Simulation summary

- SnSi5C2Ge4 [P1, #1], neutral missing C atom (next to 3 Si and 1 Sn), 24-atom supercell, referenced to the pure elements: HSE06 (remark: doubtful: it includes the strain energy of another functional's geometry) defect formation energy -2.00 eV
- Y6Cu6InGe2 [C2/m, #12]: PBEsol E_form -0.46 eV per atom